| Compound | Symmetry | System | Functional | Remark | Calculated widest band gap in the vicinity of the Fermi level [eV] | Calculated energy gap between occupied and unoccupied states [eV] | experiment |
|---|---|---|---|---|---|---|---|
| CaO | No. 139 | ε$_{biaxial}$ = +3%, strain plane (001) | HSE06@PBE | - | 5.464 | 5.464 | unstrained CaO (rock-salt, Fm-3m): band gap = 7.09 eV |
| ZnCdC2O6 | R-3 | neutral C vacancy, 40-atom cell | PBEsol | doubtful: the cell isn't fully relaxed | 1.869 | 0.000 | - |